Calculated properties

PBE run on (100) YTeF surface in P4/nmm, 6.1 Å thin film finished: electron affinity = 2.8 eV